Calculated properties

r2SCAN run on tetragonal Ni12P5 finished: lowest plasmon = 20.66 eV